DFT results

Formula, System, Functional, Remark, Result
clean AlAs(001)-c(4×4)β surface, "reaction GaCl3(g) → GaCl2* + Cl* (dissociative adsorption) at the two atoms of one dimer (bare As and bare As), mid-block dimer, 1.28 nm² cell", r²SCAN+rVV10, -, zero-point correction to the activation barrier (from the adsorbed state) -0.02 eV; zero-point correction to the transition-state energy (relative to the separated reactants) 0.00 eV; zero-point correction to the adsorption energy before reaction 0.01 eV; zero-point correction to the reaction energy (from the separated reactants to the product) 0.01 eV
Cl-terminated Ge(001)-(2×1) except at the reaction site, "reaction SiH3CH3(g) → SiH3* + CH3* (dissociative adsorption) at the two atoms of one dimer (bare Ge and bare Ge), lateral cell area of 2.56 nm²", r²SCAN+rVV10, -, zero-point correction to the activation barrier (from the adsorbed state) -0.03 eV; zero-point correction to the transition-state energy (relative to the separated reactants) 0.01 eV; zero-point correction to the adsorption energy before reaction 0.04 eV; zero-point correction to the reaction energy (from the separated reactants to the product) 0.04 eV
uncovered Cu(111) surface, "reaction C5H5* → C5H4* + H* (ligand's decomposition on a metal; following CpH → C5H5* + H), lateral cell area of 0.88 nm²", r²SCAN+rVV10, -, zero-point correction to the activation barrier -0.20 eV; zero-point correction to the reaction energy -0.15 eV
β-Si₃N₄(0001) with a mixed termination of 6.0 NH₂ nm⁻² and 6.0 NH nm⁻², "etch step (*N)SiF3 + CHF3(g) → *N(CHF2) + SiF4(g) (CHF3 breaking the last Si-N back bond; once the site has reacted with 2 HF), 1.50 nm² slab model", r²SCAN+rVV10, -, zero-point correction to the activation barrier (from the adsorbed state) -0.07 eV; zero-point correction to the transition-state energy (relative to the separated reactants) -0.06 eV; zero-point correction to the adsorption energy before reaction 0.02 eV; zero-point correction to the reaction energy (from the separated reactants to the separated products) 0.00 eV
clean Si(111) 2×2 surface with Si adatoms, "reaction Al(CH3)3(g) → Al(CH3)2* + CH3* (dissociative adsorption; Al(CH3)2 goes to the Si rest atom and CH3 to the Si adatom) at an adatom and the nearest rest atom (bare Si and bare Si), lateral cell area of 1.54 nm²", r²SCAN+rVV10, -, zero-point correction to the activation barrier (from the adsorbed state) -0.01 eV; zero-point correction to the transition-state energy (relative to the separated reactants) 0.00 eV; zero-point correction to the adsorption energy before reaction 0.01 eV; zero-point correction to the reaction energy (from the separated reactants to the product) 0.07 eV
β-ZrF₄(100) with one added ZrF₄ unit, "ligand transfer F* + SnCl4 → Cl* + SnFCl3, which hands Cl to the added Zr atom (originally bonded to 6 F), A = 1.54 nm² per surface cell", r²SCAN+rVV10, the saddle may be that of another motion, zero-point correction to the activation barrier (from the adsorbed state) -0.01 eV; zero-point correction to the transition-state energy (relative to the separated reactants) 0.03 eV
otherwise clean (101̄0)-oriented GaN surface, "reaction GeH4(g) + NH2* → NH(GeH3)* + H2(g) (exchange with a surface group; the two bonds swap partners) at a surface Ga atom, neighbouring N atom carrying H, lateral cell area 1.32 nm²", r²SCAN+rVV10, -, zero-point correction to the activation barrier (from an intermediate) -0.14 eV; zero-point correction to the transition-state energy (relative to the separated reactants) -0.04 eV; zero-point correction to the adsorption energy before reaction 0.06 eV; zero-point correction to the reaction energy (from the separated reactants to the separated products) -0.15 eV
uncovered W(110) surface, "reaction AlCl3 → AlCl2* + Cl* (dissociative adsorption), lateral cell area of 1.13 nm²", r²SCAN+rVV10, -, zero-point correction to the activation barrier (from the adsorbed state) 0.00 eV; zero-point correction to the transition-state energy (relative to the separated reactants) 0.00 eV; zero-point correction to the adsorption energy before reaction 0.01 eV; zero-point correction to the reaction energy (from the separated reactants to the product) 0.01 eV
clean InN(0001)-2×2 with In adatoms, "reaction NH2N(CH3)2(g) → NH2* + N(CH3)2* (dissociative adsorption; NH2 goes to the In rest atom and N(CH3)2 to the In adatom) at an adatom and the nearest rest atom (bare In and bare In), 1.30 nm² cell", r²SCAN+rVV10, its electronic state is in doubt; the surface has already gained unpaired spins, zero-point correction to the activation barrier (from the adsorbed state) -0.11 eV; zero-point correction to the adsorption energy before reaction 0.08 eV
α-cristobalite SiO₂(101) with 4.9 single Si-OH groups per nm², "reaction O-H* + SbCl3 → O-SbCl2* + HCl (first ligand exchange), lateral cell area of 1.63 nm²", r²SCAN+rVV10, -, zero-point correction to the activation barrier (from the adsorbed state) 0.01 eV; zero-point correction to the transition-state energy (relative to the separated reactants) 0.01 eV; zero-point correction to the adsorption energy before reaction 0.01 eV; zero-point correction to the reaction energy (from the separated reactants to the separated products) -0.12 eV
"α-Al₂O₃(0001), hydroxylated, 15.3 bridging OH groups/nm²", "reaction O-AlMe(OiPr)* + H2O2 → O-Al(OMe)(OiPr)* + H2O (oxidant's insertion; following O-H* + AlMe2(OiPr) → O-AlMe(OiPr)* + CH4; the grafted Al is bonded to one O and one OH of the surface), lateral cell area of 1.37 nm²", r²SCAN+rVV10, -, zero-point correction to the activation barrier (from the adsorbed state) -0.06 eV; zero-point correction to the transition-state energy (relative to the separated reactants) 0.02 eV; zero-point correction to the adsorption energy before reaction 0.08 eV; zero-point correction to the reaction energy (from the separated reactants to the separated products) 0.04 eV
otherwise H-terminated diamond(110), "reaction SiH3* → SiH2* + H* (decomposition of an adsorbed fragment; the group's H moves to a surface C atom that is bonded to its site) at two bonded surface atoms (C-SiH3 and bare C), lateral cell size 1.07 nm²", r²SCAN+rVV10, the reference surface relaxed to a lower form, zero-point correction to the activation barrier -0.08 eV; zero-point correction to the reaction energy 0.08 eV
"4H-SiC(0001):OH, one OH group per outermost Si", "reaction O-H* + TiCl4 → O-TiCl3* + HCl (first ligand exchange), lateral cell size 0.98 nm²", r²SCAN+rVV10, on the hexagonally stacked one of this polytype's two terraces, zero-point correction to the activation barrier (from the adsorbed state) -0.09 eV; zero-point correction to the transition-state energy (relative to the separated reactants) -0.07 eV; zero-point correction to the adsorption energy before reaction 0.01 eV; zero-point correction to the reaction energy (from the separated reactants to the separated products) -0.11 eV
fivefold-coordinated site on the α-AlF₃ (011̄2) surface, "ligand transfer F* + AlCl(CH3)2 → Cl* + AlF(CH3)2, which hands Cl to a top Al atom (originally bonded to 5 F; already with 2 Cl in place of as many F), A = 1.92 nm² per surface cell", r²SCAN+rVV10, other bonds change too, zero-point correction to the activation barrier (from the adsorbed state) -0.01 eV; zero-point correction to the transition-state energy (relative to the separated reactants) 0.05 eV
H-covered AlN(0001̄), "reaction GaCl(g) + H* → GaHCl* (insertion in a surface bond) at a surface N atom, H on three of every four top atoms, 1.00 nm² cell", r²SCAN+rVV10, -, zero-point correction to the activation barrier (from the adsorbed state) -0.16 eV; zero-point correction to the transition-state energy (relative to the separated reactants) -0.14 eV; zero-point correction to the adsorption energy before reaction 0.02 eV; zero-point correction to the reaction energy (from the separated reactants to the product) -0.07 eV
bare TiN(100) surface, "reaction MeOH → OMe* + H* (dissociative adsorption), lateral cell area of 1.16 nm²", r²SCAN+rVV10, its electronic state is in doubt, zero-point correction to the activation barrier (from the adsorbed state) -0.16 eV; zero-point correction to the transition-state energy (relative to the separated reactants) -0.10 eV; zero-point correction to the adsorption energy before reaction 0.06 eV; zero-point correction to the reaction energy (from the separated reactants to the product) -0.01 eV